Simulation summary

1. gaseous Nb(OEt)5⁻, doublet, anion of: pentaethoxoniobium: ωB97X-D3(BJ) shortest Nb–O bond length (central atom to ligand) 1.944 angstrom, longest center-to-ligand Nb–O distance 2.044 angstrom, smallest oxygen–niobium–oxygen angle 87 degrees, ∠(O–Nb–O)_max 172 degrees
2. NbOI2-structured monolayer NbOBr2, at -2% strain along the halogen-bridged axis with the other axis held, relaxed from a polar start: r²SCAN+rVV10 (remark: not checked against measurements) distance from 6-fold coordinated niobium to the nearest oxygen atom 1.82 angstrom, longest Nb-O distance for 6-coordinate Nb 2.05 angstrom, distance from 6-fold coordinated niobium to the nearest bromine atom 2.58 angstrom, longest Nb-Br distance for 6-coordinate Nb 2.67 angstrom
3. gaseous Nb(OEt)5, name: pentaethoxoniobium: ωB97X-D3(BJ) shortest Nb–O bond length (central atom to ligand) 1.888 angstrom, longest center-to-ligand Nb–O distance 1.913 angstrom, smallest oxygen–niobium–oxygen angle 86 degrees, ∠(O–Nb–O)_max 171 degrees
4. monolayer NbOI2 in the NbOI2-type structure, at +2% biaxial strain, uniform polarization reversal at fixed lattice, at the transition state: r²SCAN+rVV10 (remark: not checked against measurements) distance from 6-fold coordinated niobium to the nearest oxygen atom 1.80 angstrom, longest Nb-O distance for 6-coordinate Nb 2.17 angstrom, distance from 6-fold coordinated niobium to the nearest iodine atom 2.78 angstrom, longest Nb-I distance for 6-coordinate Nb 2.91 angstrom
5. gaseous NbO2Br⁺, doublet, cation of: bromodioxoniobium: ωB97X-D3(BJ) shortest Nb–O bond length (central atom to ligand) 1.657 angstrom, longest center-to-ligand Nb–O distance 1.840 angstrom, d(Nb–Br) 2.359 angstrom, ∠Br–Nb–O 109 degrees, bond angle ∠(O–Nb–O) 99 degrees